Simulation summary

* Ce-Sn compound Ce$_{3}$Sn in #221: WC density of states within about 0.2 eV of the Fermi level 3.188 states/eV per atom, mean Fermi velocity 1.394 10⁵ m/s, spin polarisation near the Fermi level 39.36 %, largest spin moment on one atom 0.718 μB
* tetragonal MoB, -1% [110] uniaxial strain: PBEsol density of states within about 0.2 eV of the Fermi level 0.329 states/eV per atom, energy relative to the unstrained cell 1.882 meV/atom, uniaxial stress, positive in tension -5.955 GPa